* CsAgCdTe<sub>2</sub> (I-4m2): r2SCAN E<sub>form</sub> -0.74 eV atom⁻¹